compound, space group, method, atomic volume [Å3/atom]
Cs2Cu2Br3Cl3, Fmm2, PET-OMAD-S (machine-learned potential), 27.6